Calculated properties

Calculations on an Al atom (in C2H5Al; bonded to C, and to 3 Pt of the surface) of reacted AlEt3 (split into C2H5Al (on Pt) and 2 × C2H5 (on Pt)) on adsorbate-free Pt (111) facet (at a coverage of 0.94/nm²) with r2SCAN on r2SCAN+rVV10 geometries (remark: other products may be lower) yield a Bader charge on Al in the ground state of 2.10 e, a Bader charge of Al with the core hole (hole charge included) of 1.55 e and an extra electrons in the adsorbate's Bader volumes with the core hole relative to the ground state (overestimate of charge transfer) of 1.40. With transition-state theory on RPBE//r2SCAN+rVV10, we obtain for the reaction Mg-O-H* + AlMe3 → Mg-O-AlMe2* + CH4 (next cycle's ligand exchange; following O-H* + MgCp2 → O-Mg(C5H5)* + CpH and then O-Mg(C5H5)* + H2O → O-Mg(OH)* + CpH; the grafted Mg is bonded to two O and one OH of the surface) on α-cristobalite SiO₂(101) with a single-silanol density of 4.9 nm⁻² (slab area 1.63 nm² per cell) (remark: r2SCAN+rVV10 missed its lab check on barriers; the reference surface relaxed to a lower form; the starting fragment isn't quite the equation's; the surface rearranged as it relaxed) a base-10 logarithm of the forward reaction rate (s⁻¹ per vacant site) for the gaseous reactant at 1 Torr and 300 °C of -1.8 and a base-10 logarithm of the forward reaction rate (s⁻¹ per vacant site) for the gaseous reactant at 1 Torr and 400 °C of -1.3. With rev-vdW-DF2, we obtain for atomic I adsorbed on Ru(0001) precovered with 9.8 O per nm² (1.02 nm² cell) (remark: this method missed its lab check on clean surfaces) an adsorption energy, with more negative values meaning stronger binding of -2.94 eV and a shift in adsorption energy vs. the clean surface (positive if weaker) of 0.76 eV. With r²SCAN, we obtain for an O atom (bonded to 2 In and 2 Zn; 2.83 Å from the defect) at an O vacancy holding two H (charge 0; as two H on metals; the missing O was bonded to 4 In; nearest metals In at 2.1 Å, In at 2.3 Å, In at 2.4 Å, In at 2.8 Å and Zn at 3.7 Å) in amorphous indium-zinc oxide (2:1 In:Zn) (remark: such values missed their lab check; a learned potential made the glass) a ¹⁷O quadrupolar coupling constant C_Q of 4.10 MHz and an EFG asymmetry parameter η of 0.32. With LC-ωPBE, we obtain for a near-interface Ge dangling bond with two Si and one Ge back-bonds at SiO₂ on strain-relaxed Si₀.₅Ge₀.₅(001) (0.5 Å into the Si0.5Ge0.5 from interface 2, total charge 0, reaction: Ge• + HF → Ge-F + H) (remark: one path at one site in one model; the released atom ends up bonded, not free; not checked against measurements) an E_TS − E_IS of 1.30 eV, a reverse energy barrier of 1.33 eV and an energy of the final state relative to the initial state of -0.03 eV. Calculations on the reaction Ni(CH2CHCH2)(Cp)* → Ni(CH2CHCH2)* + (Cp)* on Al/Ni-terminated NiAl(110) precovered with 12.8 Al per nm² (0.94 nm² cell) with RPBE//rev-vdW-DF2 (remark: this method puts whole depositions too far uphill; the surface itself rearranges) yield a ΔE_rxn (species adsorbed separately) of -1.66 eV. With r²SCAN, we obtain for an O atom (bonded to 3 Ga; 2.53 Å from the defect) at an O vacancy holding two H (charge 0; as two H on metals; the missing O was bonded to 3 Ga; nearest metals Ga at 1.9 Å, Ga at 1.9 Å, Ga at 2.1 Å, Ga at 3.1 Å and Ga at 3.6 Å) in amorphous indium-gallium oxide (1:5 In:Ga) (remark: not checked against measurements; a learned potential made the glass; with the core hole its sign may differ) an initial-state contribution to the O 1s binding energy shift from the average over O atoms in the defect-free film of 0.16 eV and an initial-state O 1s core-level binding energy shift relative to the same atom in the defect-free structure of -0.06 eV. With r²SCAN, we obtain for a substrate-free layer, 1.19 nm thick, parallel to the (110) plane of ZrSi₂ (zirconium disilicide) (No. 63) ([1-10] transport at 300 K, 20-atomic-layer slab with two Si-terminated surfaces, each cleaved 0.37 Å above the underlying Si layer) (remark: not checked against measurements) a Sharvin conductance per width G_Sh/W at a Fermi-level offset of -0.2 eV of 3.40 G₀/nm, a Sharvin conductance per width G_Sh/W at a Fermi-level offset of -0.1 eV of 3.27 G₀/nm, a Sharvin conductance per width G_Sh/W at a Fermi-level offset of +0.1 eV of 3.72 G₀/nm and a Sharvin conductance per width G_Sh/W at a Fermi-level offset of +0.2 eV of 3.65 G₀/nm. Calculations on V_O with added Cl near the a-Al₂O₃/a-SiO₂ interface (z = 1.2 Å into amorphous Al₂O₃, with z = 0 at interface 1) with HSE06 (remark: one site in one model; this method missed its lab check) yield an isotropic 27Al hyperfine splitting constant of the atom bearing the most spin density, in the 0 charge state of 650.4 MHz. Calculations on gaseous WF6(NHMe2) (name: (dimethylamine)hexafluorotungsten) with binary-encounter-Bethe (BEB) theory on G0W0 levels//ωB97X-D3(BJ) (remark: not checked against measurements) yield a peak value of the total electron ionisation cross-section Q_ion of 19.1 Å² and an electron impact energy at maximum σ_ion of 102 eV. Calculations on the gas-phase ligand exchange WH2Cl4 + SiH4 → WH3Cl3 + SiH3Cl with ωB97X-D3(BJ) yield a ΔS‡(298 K, 1 bar) relative to separated reactants on the singlet surface of -161.7 J/(mol K) and a zero-point energy correction to the activation enthalpy from separated reactants (singlet pathway) of 11.7 kJ/mol. With HISS, we obtain for an O vacancy with added OH near the interface of SiO2 on Si0.75Ge0.25(001) strained to Si (at a depth of 0.3 Å in the Si₀.₇₅Ge₀.₂₅ from interface 1) (remark: one site in one model; a lower structure may be missing; not checked against measurements) a passivation energy relative to molecular H₂ and O₂, E_F at Si₀.₇₅Ge₀.₂₅ mid-gap, negative when exothermic of -4.13 eV and a reaction energy of passivation by H₂O with 1/2 H₂ released (negative if exothermic), E_F at mid-gap of Si₀.₇₅Ge₀.₂₅ of -1.37 eV. With r2SCAN on r2SCAN+rVV10 geometries, we obtain for a C atom (in C8H24N4Ta; bonded to 3 H and N; C-N 1.47 Å; one of 6 alike) of the adsorbed product of the step Ta(NMe2)5 → Ta(NMe2)4* + NMe2* on bare anatase TiO2(101) (coverage 0.86 per nm²) (remark: the product may have lower forms) a Bader charge on C in the ground state of 0.30 e, a Bader charge of C with the core hole (hole charge included) of -0.80 e, an extra electrons in the adsorbate's Bader volumes with the core hole relative to the ground state (overestimate of charge transfer) of 0.20 and a max–min spread in initial-state C 1s chemical shifts among like atoms of 0.20 eV. Calculations on C occupying one Si site near the interface between (11-20)-oriented 4H-SiC and its SiO₂ overlayer (2.1 Å deep in the a-SiO₂ layer measured from interface 2, bonded to 4 O) with HSE06 (remark: one site in one model) yield a net spin magnetic moment in charge state +1 of 1 μ_B, a distance from the C atom to its nearest bonded neighbor, O, in the +1 charge state of 1.264 Å, an IAO charge of the C atom, charge state +1 of 0.83 e and a Hirshfeld spin population of the most spin-polarized atom, O, charge state +1 of 0.53 μ_B. With r2SCAN on r2SCAN+rVV10 geometries, we obtain for reacted Hf(NMe2)4 (split into C6H17HfN3 (on N and Si), H (on N) and C2H6N (on Si)) on pristine β-Si₃N₄(10-10) (at a coverage of 0.76/nm²) (remark: other products may be lower) a ΔE_vac (adsorbate-covered minus adsorbate-free surface) of -1.89 eV. Calculations on a neutral Se atom on Ge's site in Cl-passivated Ge(110) (periodic surface cell, 1.36 nm²) with RPBE//r2SCAN+rVV10 (remark: r2SCAN+rVV10 missed its lab check; includes the strain of a crowded layer; the dopant has lost some of that site's bonds) yield a 6th-to-2nd-layer segregation energy, negative when segregation is favoured of -1.28 eV.